According to HSE06, tetragonal BrF3N4Th4 (I4mm) has a computed minimum direct band gap of 4.263 eV. At the HSE06 level, monoclinic scandium(III) selenide (C2/m) shows a computed minimum direct band gap of 1.774 eV. Experimentally, Sc2Se3 (Fddd) has a band gap of 2.13 eV. At the HSE06 level, monoclinic AuCuRb2Se2 (C2/m) (+2% axial strain in the [100] direction) shows a computed minimum direct band gap of 2.369 eV. At the r2SCAN+D4 level, hexagonal BrCaNSr (P6_3mc) (lattice parameters set to SrCaNI values) shows a computed minimum direct band gap of 2.457 eV. According to LDA, trigonal InS3Si (P-31m) (+1% biaxial strain parallel to (0001), zero out-of-plane strain) has a computed minimum direct band gap of 1.861 eV. According to PBEsol, monoclinic As2O6Sr (C2/m) (lattice parameters set to SrV2O6 values) has a computed minimum direct band gap of 2.308 eV. At the DD-RSH-CAM level, cubic AsRhTe (P2_13) shows a computed minimum direct band gap of 1.147 eV. According to DD-RSH-CAM+SOC, tetragonal OSr2Te (P4/nmm) (lattice parameters set to Ba2OTe values) has a computed minimum direct band gap of 3.351 eV. According to HSEsol, monoclinic BaPbS2 (Pm) has a computed minimum direct band gap of 1.714 eV. According to WC, rhombohedral H2KNa (R3m) has a computed minimum direct band gap of 3.173 eV. According to TPSS, tetragonal platinum(II) sulfide (P4_2/mmc) (external pressure of 9 GPa) has a computed minimum direct band gap of 0.762 eV. Measurements on PtS (tetragonal, B17, P42/mmc) find a band gap of 0.64 eV (polycrystal, thermal gap, p-type). At the HSE06 level, pyrochlore indium disilicate shows a computed minimum direct band gap of 4.290 eV.